Computed values

r²SCAN with HSE06 band edges gives Fe incorporated on the Nb sublattice in ferroelectric LiNbO3 (remark: this method missed its lab check on levels) a zero-phonon line (ZPL) for electron capture at q = 0 of 2.77 eV, a reorganization energy for electron capture by the q = 0 defect of 1.09 eV, a mean phonon energy of the q → q − 1 electron-capture transition with q = 0 of 75 meV, a lower bound on the Huang–Rhys factor S for electron capture in charge state 0 of 14.5, a classical activation energy for non-radiative electron capture by a centre of charge 0 of 0.65 eV and a free-to-bound emission linewidth at 300 K (electron capture in charge state 0) of 0.71 eV.
r²SCAN with HSE06 band edges predicts that Pb incorporated on the Al sublattice in YAG (Y3Al5O12) [Ia-3d] (16a site, CN = 6 (O), d_avg = 1.92 Å) (remark: this method missed its lab check on levels) has a no-phonon line energy for hole trapping by the defect in charge state -1 of 3.64 eV, a Franck-Condon shift dFC for capture of a hole by a center of charge -1 of 1.17 eV, a mean phonon energy ħω for hole capture at q = -1 of 64 meV, a lower limit of the Huang-Rhys parameter for hole capture at q = -1 of 18.4, a ΔEb (classical, nonradiative hole capture, q = -1) of 1.30 eV and an emission FWHM at 300 K for hole capture in charge state -1 of 0.70 eV.
r²SCAN with HSE06 band edges predicts that Mo incorporated on the Ti sublattice in rhombohedral BaTiO3 [R3m] (remark: a charge may not be stable) has a no-phonon line energy for hole trapping by the defect in charge state +1 of 2.71 eV, a Franck-Condon shift dFC for capture of a hole by a center of charge +1 of 0.90 eV, a mean phonon energy ħω for hole capture at q = +1 of 75 meV, a lower limit of the Huang-Rhys parameter for hole capture at q = +1 of 12.0, a ΔEb (classical, nonradiative hole capture, q = +1) of 0.92 eV and an emission FWHM at 300 K for hole capture in charge state +1 of 0.64 eV.
r²SCAN+rVV10 with HSE06 band edges predicts that O incorporated on the Te sublattice in α-GeTe (remark: this method missed its lab check on levels) has a no-phonon line energy for hole trapping by the defect in charge state -1 of 0.43 eV and a Franck-Condon shift dFC for capture of a hole by a center of charge -1 of 0.44 eV.
HSE06 predicts that interstitial Ta in ZrSiO4 [I41/amd] (remark: a lower state may be missing; a charge may not be stable; this method missed its lab check on levels) has a zero-phonon line (ZPL) for electron capture at q = +4 of 3.54 eV, a reorganization energy for electron capture by the q = +4 defect of 0.87 eV, a mean phonon energy of the q → q − 1 electron-capture transition with q = +4 of 86 meV, a lower bound on the Huang–Rhys factor S for electron capture in charge state +4 of 10.1, a classical activation energy for non-radiative electron capture by a centre of charge +4 of 2.07 eV and a peak emission energy Eem for electron capture at charge +4 (if radiative) of 2.68 eV.
HSE06 predicts that Ce incorporated on the Mo sublattice in molybdenite (MoS2) [P63/mmc] (remark: not checked against measurements) has a no-phonon line energy for hole trapping by the defect in charge state -2 of 0.71 eV, a Franck-Condon shift dFC for capture of a hole by a center of charge -2 of 0.02 eV, a peak emission energy Eem for hole capture at charge -2 (if radiative) of 0.68 eV and an emission FWHM at 300 K for hole capture in charge state -2 of 0.08 eV.
HSE06 predicts that Sc incorporated on the C sublattice in Si2CN4 [Aea2] (remark: not checked against measurements) has a zero-phonon line (ZPL) for electron capture at q = 0 of 3.11 eV, a reorganization energy for electron capture by the q = 0 defect of 1.15 eV, a peak emission energy Eem for electron capture at charge 0 (if radiative) of 1.95 eV and a free-to-bound emission linewidth at 300 K (electron capture in charge state 0) of 0.73 eV.
r²SCAN with HSE06 band edges predicts that interstitial Ru in MgZn7Se8 (magnesium zinc selenide) [F-43m] (ordered alloy) (remark: a lower state may be missing) has a zero-phonon line (ZPL) for electron capture at q = +2 of 1.51 eV, a reorganization energy for electron capture by the q = +2 defect of 0.42 eV, a mean phonon energy of the q → q − 1 electron-capture transition with q = +2 of 21 meV, a lower bound on the Huang–Rhys factor S for electron capture in charge state +2 of 20.0, a classical activation energy for non-radiative electron capture by a centre of charge +2 of 0.72 eV and a free-to-bound emission linewidth at 300 K (electron capture in charge state +2) of 0.35 eV.
r²SCAN with HSE06 band edges gives B incorporated on the Zn sublattice in Zn4SeS3 [P-43m] (ordered alloy) (remark: this method missed its lab check on levels) a no-phonon line energy for hole trapping by the defect in charge state -1 of 2.83 eV, a Franck-Condon shift dFC for capture of a hole by a center of charge -1 of 1.43 eV, a mean phonon energy ħω for hole capture at q = -1 of 32 meV, a ΔEb (classical, nonradiative hole capture, q = -1) of 0.34 eV and an emission FWHM at 300 K for hole capture in charge state -1 of 0.68 eV.
r²SCAN+rVV10 with HSE06 band edges predicts that Ti incorporated on the Al sublattice in GaAlSb2 (gallium aluminum antimonide) [P-4m2] (ordered alloy) (remark: this method missed its lab check on levels) has a zero-phonon line (ZPL) for electron capture at q = +1 of 0.78 eV, a reorganization energy for electron capture by the q = +1 defect of 0.07 eV and a free-to-bound emission linewidth at 300 K (electron capture in charge state +1) of 0.14 eV.
r²SCAN with HSE06 band edges gives Ag incorporated on the B sublattice in zinc blende BP [F-43m] a no-phonon line energy for hole trapping by the defect in charge state -1 of 1.22 eV, a Franck-Condon shift dFC for capture of a hole by a center of charge -1 of 0.09 eV, a mean phonon energy ħω for hole capture at q = -1 of 83 meV, a lower limit of the Huang-Rhys parameter for hole capture at q = -1 of 1.0, a ΔEb (classical, nonradiative hole capture, q = -1) of 3.82 eV and an emission FWHM at 300 K for hole capture in charge state -1 of 0.21 eV.
DD-RSH-CAM predicts that vanadium incorporated on the Mg sublattice in MgZn3Se4 (magnesium zinc selenide) [P-43m] (ordered alloy) (remark: this method missed its lab check on levels) has a zero-phonon line (ZPL) for electron capture at q = +1 of 1.81 eV, a reorganization energy for electron capture by the q = +1 defect of 0.49 eV, a mean phonon energy of the q → q − 1 electron-capture transition with q = +1 of 25 meV, a lower bound on the Huang–Rhys factor S for electron capture in charge state +1 of 19.8, a classical activation energy for non-radiative electron capture by a centre of charge +1 of 0.90 eV and a peak emission energy Eem for electron capture at charge +1 (if radiative) of 1.32 eV.
HSE06 gives interstitial Pd in α-As2Te3 [C2/m] (remark: a lower state may be missing; a charge may not be stable; this method missed its lab check on levels) a zero-phonon line (ZPL) for electron capture at q = +1 of 0.57 eV, a reorganization energy for electron capture by the q = +1 defect of 0.09 eV, a peak emission energy Eem for electron capture at charge +1 (if radiative) of 0.48 eV and a free-to-bound emission linewidth at 300 K (electron capture in charge state +1) of 0.16 eV.
HSE06 gives Ge incorporated on the As sublattice in InAl3As4 (indium aluminum arsenide) [P-43m] (ordered alloy) (remark: not checked against measurements) a zero-phonon line (ZPL) for electron capture at q = 0 of 1.72 eV, a reorganization energy for electron capture by the q = 0 defect of 0.29 eV, a mean phonon energy of the q → q − 1 electron-capture transition with q = 0 of 28 meV, a lower bound on the Huang–Rhys factor S for electron capture in charge state 0 of 10.5, a classical activation energy for non-radiative electron capture by a centre of charge 0 of 1.75 eV and a peak emission energy Eem for electron capture at charge 0 (if radiative) of 1.43 eV.
HSE06 gives interstitial Cr in 2H-MoTe2 [P63/mmc] (remark: a lower state may be missing; this method missed its lab check on levels) a no-phonon line energy for hole trapping by the defect in charge state -1 of 0.83 eV, a Franck-Condon shift dFC for capture of a hole by a center of charge -1 of 0.04 eV, a peak emission energy Eem for hole capture at charge -1 (if radiative) of 0.78 eV and an emission FWHM at 300 K for hole capture in charge state -1 of 0.11 eV.
DD-RSH-CAM predicts that Pt incorporated on the Al sublattice in InAlP2 (indium aluminum phosphide) [P-4m2] has a zero-phonon line (ZPL) for electron capture at q = 0 of 1.42 eV, a reorganization energy for electron capture by the q = 0 defect of 0.22 eV, a mean phonon energy of the q → q − 1 electron-capture transition with q = 0 of 32 meV, a lower bound on the Huang–Rhys factor S for electron capture in charge state 0 of 6.6, a classical activation energy for non-radiative electron capture by a centre of charge 0 of 1.68 eV and a peak emission energy Eem for electron capture at charge 0 (if radiative) of 1.20 eV.
DD-RSH-CAM gives interstitial Ru in Al2SbAs [P-4m2] (an ordered alloy) (remark: a lower state may be missing; this method missed its lab check on levels) a zero-phonon line (ZPL) for electron capture at q = +1 of 0.76 eV, a reorganization energy for electron capture by the q = +1 defect of 0.17 eV, a mean phonon energy of the q → q − 1 electron-capture transition with q = +1 of 26 meV, a lower bound on the Huang–Rhys factor S for electron capture in charge state +1 of 6.6, a classical activation energy for non-radiative electron capture by a centre of charge +1 of 0.50 eV and a peak emission energy Eem for electron capture at charge +1 (if radiative) of 0.59 eV.
HSE06 predicts that Re incorporated on the Zr sublattice in HfZrO4 (hafnium zirconium oxide) [Cmmm] has a zero-phonon line (ZPL) for electron capture at q = +1 of 2.86 eV, a reorganization energy for electron capture by the q = +1 defect of 1.09 eV, a mean phonon energy of the q → q − 1 electron-capture transition with q = +1 of 86 meV, a lower bound on the Huang–Rhys factor S for electron capture in charge state +1 of 12.7, a classical activation energy for non-radiative electron capture by a centre of charge +1 of 0.72 eV and a peak emission energy Eem for electron capture at charge +1 (if radiative) of 1.77 eV.
DD-RSH-CAM predicts that interstitial Cr in Mg3CdTe4 [P-43m] (an ordered alloy) (remark: a lower state may be missing; this method missed its lab check on levels) has a zero-phonon line (ZPL) for electron capture at q = +2 of 2.49 eV, a reorganization energy for electron capture by the q = +2 defect of 0.31 eV, a mean phonon energy of the q → q − 1 electron-capture transition with q = +2 of 23 meV, a lower bound on the Huang–Rhys factor S for electron capture in charge state +2 of 13.6, a classical activation energy for non-radiative electron capture by a centre of charge +2 of 3.86 eV and a peak emission energy Eem for electron capture at charge +2 (if radiative) of 2.18 eV.
HSE06 predicts that Re incorporated on the Sb sublattice in BiSbTe3 [P2/m] (ordered alloy) (remark: an unsure finite-size correction; this method missed its lab check on levels) has a no-phonon line energy for hole trapping by the defect in charge state 0 of 0.46 eV, a Franck-Condon shift dFC for capture of a hole by a center of charge 0 of 0.08 eV, a peak emission energy Eem for hole capture at charge 0 (if radiative) of 0.38 eV and an emission FWHM at 300 K for hole capture in charge state 0 of 0.15 eV.
DD-RSH-CAM gives Ba on B's site in Al7BN8 [Cm] (an ordered alloy) (remark: not converged with the cell's size; this method missed its lab check on levels) a zero-phonon line (ZPL) for electron capture at q = 0 of 4.46 eV, a reorganization energy for electron capture by the q = 0 defect of 0.92 eV, a mean phonon energy of the q → q − 1 electron-capture transition with q = 0 of 76 meV, a lower bound on the Huang–Rhys factor S for electron capture in charge state 0 of 12.1, a classical activation energy for non-radiative electron capture by a centre of charge 0 of 3.39 eV and a peak emission energy Eem for electron capture at charge 0 (if radiative) of 3.54 eV.
DD-RSH-CAM predicts that K incorporated on the Zn sublattice in ZnSe (zinc selenide) (remark: a charge may not be stable; this method missed its lab check on levels) has a zero-phonon line (ZPL) for electron capture at q = 0 of 2.14 eV, a reorganization energy for electron capture by the q = 0 defect of 0.54 eV, a mean phonon energy of the q → q − 1 electron-capture transition with q = 0 of 20 meV, a classical activation energy for non-radiative electron capture by a centre of charge 0 of 1.19 eV, a peak emission energy Eem for electron capture at charge 0 (if radiative) of 1.60 eV and a free-to-bound emission linewidth at 300 K (electron capture in charge state 0) of 0.40 eV.